Calculations on Na3GdBr6 (R-3) with r2SCAN+rVV10 (remark: the magnetic order is undecided) yield a net moment of 0.70 μB/atom.